First-principles data

formula & space group & system & theory & calculated minimum direct band gap [eV] & experiment \\
\hline
ZnGeO3 & R-3, #148 & same cell size and shape as ZnSnO3 & DFT (PBE) & 0.865 & - \\
HfO2 & P42/nmc & - & B3LYP & 6.742 & HfO2 (phase not stated): smallest direct gap 5.9 eV \\
TiSiO4 & P6_3mc, #186 & - & DFT (PBEsol) & 4.001 & - \\
GeBr4 & P-43m, #215 & (001) biaxial strain, ε∥ = +4.5%, ε⊥ = 0 & LAK & 3.199 & - \\
GeSiO4 & C2221 & - & HSE06+D3(BJ) & 6.307 & - \\
In2GaAlO6 & P-6m2 & - & GW (G0W0@PBE) & 3.788 & - \\
ordered Sn0.5Ge0.5S & R3m, #160 & - & GW (G0W0@PBE) & 0.395 & - \\
W3MoSe5Te3 & P3m1, #156 & (0001)-plane biaxial strain: -1% & r2SCAN+rVV10 & 0.297 & - \\